Task: estimate the r2SCAN result for a (11-20)-oriented rhombohedral GeSSeSn surface (R3m) (t<sub>film</sub> = 8.0 Å).
Answer: average nearest-neighbour interatomic distance 2.550 angstrom, extent of the slab's atomic coordinates along the surface normal 6.337 angstrom and minimum interatomic distance 2.506 angstrom

Q: What does PBEsol give for a (010)-oriented orthorhombic ordered NiGe<sub>0.5</sub>Si<sub>0.5</sub> surface (Pmc2<sub>1</sub>) (t<sub>film</sub> = 16.9 Å)?
A: The average nearest-neighbour interatomic distance is 2.285 angstrom, the extent of the slab's atomic coordinates along the surface normal is 15.49 angstrom and the minimum interatomic distance is 2.213 angstrom.

Q: What does PBE give for a slab model of the (11-20) surface of Al<sub>2</sub>CTe (ca. 7 Å thick, in the ordered crystal's own setting, outermost Te sites occupied by S)?
A: The average nearest-neighbour interatomic distance is 2.047 angstrom, the separation of the outermost nuclei along the surface normal is 6.007 angstrom and the nearest-neighbour distance from a substitution site to the rest of the slab is 2.208 angstrom.

Task: estimate the PBEsol result for a (110)-oriented tetragonal ordered Mg<sub>0.8</sub>Zn<sub>0.2</sub>O surface (I4/mmm) (t<sub>film</sub> = 4.2 Å).
Answer: average nearest-neighbour interatomic distance 2.101 angstrom, extent of the slab's atomic coordinates along the surface normal 2.271 angstrom and minimum interatomic distance 2.095 angstrom

Q: What does r2SCAN+D3(BJ) give for a freestanding sheet of monoclinic Ga<sub>4</sub>S<sub>2</sub>SeTe (Cm) (1 monolayer)?
A: The average nearest-neighbour interatomic distance is 2.423 angstrom, the separation of the outermost nuclei along the surface normal is 4.852 angstrom, the lattice constant a is 3.752 angstrom and the unit cell dimension b is 6.476 angstrom.

Q: What does r2SCAN give for a (001)-oriented α-cristobalite germanium oxide surface (P4<sub>1</sub>2<sub>1</sub>2) (t<sub>film</sub> = 10.8 Å)?
A: The average nearest-neighbour interatomic distance is 1.718 angstrom, the extent of the slab's atomic coordinates along the surface normal is 9.933 angstrom and the minimum interatomic distance is 1.624 angstrom.

Task: estimate the PBEsol result for the (100) surface of orthorhombic OsB2 (Pmmn) (4.3 Å film).
Answer: average nearest-neighbour interatomic distance 1.877 angstrom, extent of the slab's atomic coordinates along the surface normal 2.756 angstrom and minimum interatomic distance 1.722 angstrom

Task: estimate the PBEsol result for a (11-20)-oriented hexagonal AgCo surface (P-6m2) (t<sub>film</sub> = 9.3 Å).
Answer: average nearest-neighbour interatomic distance 2.450 angstrom, extent of the slab's atomic coordinates along the surface normal 8.504 angstrom and minimum interatomic distance 2.217 angstrom

Task: estimate the PBEsol result for a (11-20)-oriented rhombohedral iron palladium surface (R-3m) (t<sub>film</sub> = 6.7 Å).
Answer: average nearest-neighbour interatomic distance 2.542 angstrom, extent of the slab's atomic coordinates along the surface normal 5.344 angstrom and minimum interatomic distance 2.437 angstrom

Q: What does PBE give for a (11-20)-oriented rhombohedral ordered Hf<sub>0.5</sub>Zr<sub>0.5</sub>C surface (R-3m) (t<sub>film</sub> = 9.9 Å)?
A: The average nearest-neighbour interatomic distance is 2.229 angstrom, the extent of the slab's atomic coordinates along the surface normal is 8.081 angstrom and the minimum interatomic distance is 2.173 angstrom.

Task: estimate the rVV10 result for a freestanding sheet of CdCl2-type cobalt dichloride (R-3m) (3 layers thick).
Answer: average nearest-neighbour interatomic distance 2.455 angstrom, separation of the outermost nuclei along the surface normal 14.09 angstrom and average layer-to-layer distance 5.701 angstrom

Q: What does PBEsol give for a (11-20)-oriented hexagonal ClMg<sub>2</sub>P surface (P-6m2) (t<sub>film</sub> = 11.2 Å)?
A: The average nearest-neighbour interatomic distance is 2.534 angstrom, the extent of the slab's atomic coordinates along the surface normal is 9.341 angstrom and the minimum interatomic distance is 2.446 angstrom.

Q: What does PBEsol give for the (100) surface of Fe2Co4Ni (C2/m) (14.9 Å film)?
A: The average nearest-neighbour interatomic distance is 2.421 angstrom, the extent of the slab's atomic coordinates along the surface normal is 14.01 angstrom and the minimum interatomic distance is 2.384 angstrom.

Q: What does PBE give for a (001)-oriented scheelite-type zirconium orthogermanate surface (t<sub>film</sub> = 8.0 Å)?
A: The average nearest-neighbour interatomic distance is 1.858 angstrom, the extent of the slab's atomic coordinates along the surface normal is 7.143 angstrom and the minimum interatomic distance is 1.807 angstrom.

Q: What does PBEsol give for a (100) film of TiZr (about 8 Å thick ({11-20} on the underlying hexagonal axes), with V for the outermost Ti)?
A: The average nearest-neighbour interatomic distance is 2.782 angstrom, the separation of the outermost nuclei along the surface normal is 6.109 angstrom and the nearest-neighbour distance from a substitution site to the rest of the slab is 2.536 angstrom.

Q: What does PBE give for a (110)-oriented orthorhombic CuIrNi<sub>2</sub> surface (Pmmm) (t<sub>film</sub> = 4.2 Å)?
A: The average nearest-neighbour interatomic distance is 2.527 angstrom, the extent of the slab's atomic coordinates along the surface normal is 2.249 angstrom and the minimum interatomic distance is 2.513 angstrom.

Q: What does PBE give for a (11-20)-oriented hexagonal ordered FeSe<sub>0.5</sub>Te<sub>0.5</sub> surface (P-6m2) (t<sub>film</sub> = 4.0 Å)?
A: The average nearest-neighbour interatomic distance is 2.493 angstrom, the extent of the slab's atomic coordinates along the surface normal is 3.075 angstrom and the minimum interatomic distance is 2.416 angstrom.

Task: estimate the PBE result for a (11-20)-oriented WC-type vanadium(III) nitride surface (t<sub>film</sub> = 4.1 Å).
Answer: average nearest-neighbour interatomic distance 1.954 angstrom, extent of the slab's atomic coordinates along the surface normal 2.588 angstrom and minimum interatomic distance 1.907 angstrom

Task: estimate the PBEsol result for a (11-20)-oriented trigonal ordered Sn<sub>0.25</sub>Si<sub>0.75</sub>C surface (P3m1) (t<sub>film</sub> = 6.4 Å).
Answer: average nearest-neighbour interatomic distance 1.847 angstrom, extent of the slab's atomic coordinates along the surface normal 5.612 angstrom and minimum interatomic distance 1.756 angstrom

Task: estimate the PBEsol result for the (110) surface of rutile (titanium(IV) oxide) (t<sub>film</sub> = 13.0 Å).
Answer: average nearest-neighbour interatomic distance 1.866 angstrom, extent of the slab's atomic coordinates along the surface normal 12.51 angstrom and minimum interatomic distance 1.792 angstrom

Task: estimate the PBEsol result for a (10-10)-oriented hexagonal AuZn surface (P6<sub>3</sub>/mmc) (t<sub>film</sub> = 13.6 Å).
Answer: average nearest-neighbour interatomic distance 2.580 angstrom, extent of the slab's atomic coordinates along the surface normal 11.67 angstrom and minimum interatomic distance 2.517 angstrom

Task: estimate the r2SCAN result for a (010)-oriented monoclinic ordered Hf<sub>0.5</sub>Zr<sub>0.5</sub>O<sub>2</sub> surface (Pc) (t<sub>film</sub> = 15.1 Å).
Answer: average nearest-neighbour interatomic distance 2.061 angstrom, extent of the slab's atomic coordinates along the surface normal 14.33 angstrom and minimum interatomic distance 1.959 angstrom

Task: estimate the PBEsol result for a (0001)-oriented rhombohedral elemental antimony surface (R-3m) (t<sub>film</sub> = 3.7 Å).
Answer: average nearest-neighbour interatomic distance 2.937 angstrom, extent of the slab's atomic coordinates along the surface normal 1.547 angstrom and minimum interatomic distance 2.937 angstrom

Task: estimate the PBE result for a slab model of the (110) surface of disodium telluride (approximately 8 Å thick, with Ag on the outermost Na sites).
Answer: average nearest-neighbour interatomic distance 2.906 angstrom, separation of the outermost nuclei along the surface normal 5.067 angstrom and nearest-neighbour distance from a substitution site to the rest of the slab 2.892 angstrom

Q: What does PBEsol give for a (11-20) film of CdGeN2 (about 8 Å thick (on the ordered crystal's own axes), with Hg for the outermost Cd)?
A: The average nearest-neighbour interatomic distance is 1.906 angstrom, the separation of the outermost nuclei along the surface normal is 7.345 angstrom and the nearest-neighbour distance from a substitution site to the rest of the slab is 2.134 angstrom.

Q: What does PBEsol give for a slab model of the (001) surface of tungsten silicide (approximately 8 Å thick, with As on the outermost Si sites)?
A: The average nearest-neighbour interatomic distance is 2.624 angstrom, the separation of the outermost nuclei along the surface normal is 6.825 angstrom and the nearest-neighbour distance from a substitution site to the rest of the slab is 2.708 angstrom.

Task: estimate the PBEsol result for a (11-20)-oriented hexagonal MoN<sub>2</sub>Ti surface (P-6m2) (t<sub>film</sub> = 7.0 Å).
Answer: average nearest-neighbour interatomic distance 1.980 angstrom, extent of the slab's atomic coordinates along the surface normal 5.630 angstrom and minimum interatomic distance 1.936 angstrom

Q: What does PBEsol give for a (010)-oriented monoclinic CGe<sub>7</sub> surface (Cm) (t<sub>film</sub> = 9.5 Å)?
A: The average nearest-neighbour interatomic distance is 2.207 angstrom, the extent of the slab's atomic coordinates along the surface normal is 8.786 angstrom and the minimum interatomic distance is 1.885 angstrom.

Task: estimate the PBE result for a (10-10)-oriented trigonal MnTe<sub>2</sub>Zn surface (P-3m1) (t<sub>film</sub> = 14.2 Å).
Answer: average nearest-neighbour interatomic distance 2.810 angstrom, extent of the slab's atomic coordinates along the surface normal 13.43 angstrom and minimum interatomic distance 2.771 angstrom

Q: What does PBE give for a (001)-oriented cubic yttrium dodecaboride surface (Fm-3m) (t<sub>film</sub> = 3.7 Å)?
A: The average nearest-neighbour interatomic distance is 1.741 angstrom, the extent of the slab's atomic coordinates along the surface normal is 2.455 angstrom and the minimum interatomic distance is 1.649 angstrom.

Task: estimate the PBE result for a (11-20)-oriented rhombohedral ordered Ga<sub>0.2</sub>Al<sub>0.8</sub>As surface (R3m) (t<sub>film</sub> = 6.1 Å).
Answer: average nearest-neighbour interatomic distance 2.467 angstrom, extent of the slab's atomic coordinates along the surface normal 4.552 angstrom and minimum interatomic distance 2.448 angstrom

Q: What does PBEsol give for a (110)-oriented chalcopyrite zinc tin diphosphide surface (I-42d) (t<sub>film</sub> = 6.0 Å)?
A: The average nearest-neighbour interatomic distance is 2.380 angstrom, the extent of the slab's atomic coordinates along the surface normal is 4.420 angstrom and the minimum interatomic distance is 2.321 angstrom.